bcc Nb was studied in r²SCAN, where its density of states N(E) averaged over approximately E<sub>F</sub> ± 0.2 eV equals 1.458 states/eV per atom and its average Fermi velocity equals 5.832 10⁵ m/s.
ZnY<sub>6</sub>SiN<sub>8</sub> (Pm) was studied in GGA-PBEsol, where its average distance from the Y site to its 4 nearest neighbors equals 2.275 angstrom.
Au<sub>2</sub>BiSn (P-6m2) was studied in LDA, where its enthalpy of formation equals -0.14 eV atom⁻¹.
Within GGA-PBE, TiCo (P4/nmm) is found to have a N(E<sub>F</sub>) of 0.985 states/eV per atom, an average Fermi velocity of 2.174 10⁵ m/s, a spin polarisation of the electronic states near the Fermi level of -18.67 % and a max. atomic spin moment m<sub>s</sub> of 1.070 μB.